Calculated properties

Compound & Symmetry & Method & States at the Fermi level [per eV per atom] \\
\hline
BaEu2Mn2O7 & Cmcm & r²SCAN+U & 0.62 \\
Fe2ZnC & R3m & r2SCAN & 0.31 \\
PdTi3Se6 & R-3 & r2SCAN & 0.32 \\
FeCoB & Pnma & r2SCAN & 0.42 \\
BaSrGa2 & P4/mmm & r2SCAN & 0.54 \\
hexagonal Ho$_{6}$CoBi$_{2}$ & P-62m & r²SCAN+rVV10 & 0.54 \\
monoclinic La$_{2}$Au$_{2}$Zn & C2/m & r2SCAN & 0.87 \\
monoclinic SrMg$_{9}$In$_{3}$ & C2/m & r2SCAN & 0.36 \\
tetragonal Sr$_{2}$MgAu$_{4}$Si$_{3}$ & P-4m2 & r2SCAN & 0.42 \\
orthorhombic MoRhCu & Imm2 & r2SCAN & 0.60 \\
orthorhombic VIr & Cmmm & r2SCAN & 0.35 \\
triclinic Fe$_{2}$Co$_{13}$ & P-1 & r2SCAN & 0.66 \\
hexagonal Y$_{3}$Pd$_{2}$Sn$_{3}$ & P-62m & r2SCAN & 0.46 \\
tetragonal La$_{2}$Te & I4/mmm & r²SCAN+rVV10 & 0.88 \\
monoclinic Ti$_{4}$Mn$_{2}$Zn$_{3}$C$_{3}$ & C2/c & r2SCAN & 0.36 \\
tetragonal Hf$_{2}$VRu$_{5}$B$_{2}$ & P4/mbm & r2SCAN & 0.32 \\
tetragonal Ti$_{4}$Ga$_{2}$AlGe$_{5}$ & I-4m2 & r2SCAN & 0.46 \\
Zr2VMn3 & P63/mmc & r2SCAN & 0.70 \\
La3In3AlGe2 & P-62m & r2SCAN & 0.38 \\
monoclinic Ag$_{5}$Au$_{5}$Ga$_{2}$ & C2/m & r2SCAN & 0.27 \\
URu2Zn & P4/mmm & r2SCAN & 0.49 \\
Ir4Zn2GaGe & P4/mmm & r2SCAN & 0.16 \\
Nb4Pd3Se12 & C2/m & r²SCAN+rVV10 & 0.33 \\
monoclinic YMg$_{5}$Pt$_{6}$ & P2/m & r2SCAN & 0.24 \\
triclinic Ti$_{5}$VS$_{10}$ & P-1 & r2SCAN & 0.34 \\
tetragonal NbVRh$_{6}$ & P4/mmm & r2SCAN & 0.51 \\
monoclinic Cu$_{4}$Al & P2$_{1}$/m & r2SCAN & 0.28 \\
orthorhombic RbCuScSe$_{3}$ & Cmcm & r²SCAN+rVV10 & 0.60 \\
tetragonal SrIrN & P4$_{2}$/mmc & r2SCAN & 0.26 \\
tetragonal Cs$_{4}$AuSe & I4$_{1}$/amd & r2SCAN & 0.48 \\
tetragonal Mg$_{2}$WCo$_{5}$B$_{2}$ & P4/mbm & r2SCAN & 0.45 \\
orthorhombic YZr$_{2}$RhPt$_{2}$Zn$_{3}$ & Amm2 & r2SCAN & 0.75 \\